DFT results

Formula & Symmetry & Case & Method & Remark & Mean distance to the nearest neighbour [Å] & Distance between the film's outermost nuclei [Å] & Shortest distance between two atoms [Å] \\
\hline
AlMn3Cr2 & P4/mmm, No. 123 & (110) slab, thickness t = 4.0 Å & GGA-PBEsol & doubtful & 2.341 & 2.962 & 2.275 \\
NiB4 & R-3m, No. 166 & (11-20) slab, thickness t = 10.1 Å & r²SCAN & - & 1.732 & 8.575 & 1.618 \\